Calculated properties

Sn3GeSi2N8 (Pm), C substituting for N (site 2 of 8), 6.25% C; LAK; total spin magnetic moment of the cell 1 μ_B; highest spin magnetic moment among all atomic sites 0.421 μ_B
RuMoV2 (Fm-3m, No. 225), (110) surface, 8.5 Å thick; r²SCAN; electronic DOS in a window of about ±0.2 eV centered on the Fermi energy 0.799 states/eV per atom
Sc3In2N5 (I4/mmm), (110) surface, 9.1 Å film; GGA-PBEsol; ionization potential (IP) 4.20 eV
ordered Na0.5Li0.5NbO3 (R3, No. 146); MS2; calculated E_gap 3.35 eV
CaCdO2 (P-4m2, No. 115), neutral Ca vacancy defect (Vac_{Ca}), 32-atom supercell; GGA-PBEsol; total spin magnetic moment of the cell 2 μ_B; highest spin magnetic moment among all atomic sites 0.285 μ_B
InZr2C (P63/mmc, No. 194), Mg-on-In substitution (Mg_{In}), 25% Mg-doped, at a (0001) biaxial strain of -3% (ordered structure's axes); GGA-PBEsol; unit-cell parameter a 3.225 Å; length of lattice vector c 15.39 Å; average distance from the dopant site to its 12 nearest neighbors 3.265 Å; volumetric strain based on volume per atom 1.315 %
MnLaSi (P4/nmm, No. 129), neutral La vacancy defect (Vac_{La}), 24-atom supercell; GGA-PBE; mean radial shift ⟨Δr⟩ of the defect's first neighbours (negative if inward) -0.036 Å; maximum change in position of a host atom 0.116 Å
Cu4BiP3S4 (Pm); PET-MAD-S 1.6 (machine-learned potential); cell volume per atom 19.0 Å³ per atom